* Rb<sub>3</sub>As<sub>2</sub> (#15), neutral H<sub>i</sub> center, 30-atom cell: DFT-r2SCAN density of states within about 0.4 eV of the Fermi energy 0.745 states/eV per atom
* Cu<sub>3</sub>ScIn<sub>2</sub>O<sub>6</sub> (#12): DFT-HSE06 density ρ 5.777 g cm⁻³, average nearest-neighbor distance 1.918 Å, unit cell dimension a 5.690 Å, unit-cell parameter b 9.856 Å, lattice parameter c 6.058 Å, cell angle beta (conventional cell) 108.2 deg
* trirutile Cr<sub>2</sub>TeO<sub>6</sub>, (001) face, 4.6 Å film: HSE03 highest spin magnetic moment among all atomic sites 2.505 μB
* ZrS<sub>2</sub>, vanadium dopant on a Zr site in a sheet, 11.1% V: DFT-PBEsol total spin moment m<sub>s</sub> of the cell 1 μB, highest spin magnetic moment among all atomic sites 0.850 μB